* a-In–Ga–Zn–O with cation ratio In:Ga:Zn = 10:1:1, O atom (of a hydroxyl; neighbours In at 2.18 Å (which has 5 O), In at 2.19 Å (5 O); H at 0.982 Å; 0.98 Å from the defect) at interstitial H (charge +1; as a hydroxyl; nearest metals In at 2.6 Å, In at 2.6 Å, In at 3.0 Å, In at 3.1 Å and In at 3.2 Å): r2SCAN meta-GGA (remark: such values missed their lab check; a learned potential made the glass; includes a lasting rearrangement of the glass; the sign means little, as η is near 1) electric quadrupole coupling constant C_Q of the O-17 nucleus 5.67 MHz, quadrupolar asymmetry 0.82
* amorphous InGaZnO4 of low density (4.75 g/cm³), O atom (bonded to 3 In and 1 Ga at 1.91 to 2.65 Å), defect-free, quenched sample 2: HSE06 on r²SCAN geometries (remark: such values missed their lab check; a learned potential made the glass) electric quadrupole coupling constant C_Q of the O-17 nucleus 4.48 MHz
* a-In–Ga–Zn–O with cation ratio In:Ga:Zn = 5:1:6, O atom (neighbours Zn at 1.91 Å (which has 4 O), Zn at 1.98 Å (4 O), In at 2.10 Å (4 O); 1.74 Å from the defect) at an O vacancy (charge +2; the missing O was bonded to 2 In and 2 Zn; nearest metals In at 2.2 Å, Zn at 2.2 Å, Zn at 2.2 Å, In at 2.3 Å and Zn at 3.6 Å): HSE06 on r²SCAN geometries (remark: such values missed their lab check; a learned potential made the glass; includes a lasting rearrangement of the glass) electric quadrupole coupling constant C_Q of the O-17 nucleus 5.20 MHz, quadrupolar asymmetry 0.55
* amorphous In-Ga-Zn oxide (In:Ga:Zn = 1:2:1), O atom (bonded to 2 In and 1 Ga; 3.37 Å from the defect) at interstitial H (charge -1; as a hydroxyl; nearest metals Ga at 2.4 Å, In at 2.5 Å, Ga at 3.0 Å, In at 3.3 Å and Ga at 3.3 Å): r2SCAN meta-GGA (remark: such values missed their lab check; a learned potential made the glass; metals trap two of the electrons, and in HSE06 such forms are almost never as stable as charge +1; includes a lasting rearrangement of the glass) electric quadrupole coupling constant C_Q of the O-17 nucleus 5.45 MHz, quadrupolar asymmetry 0.28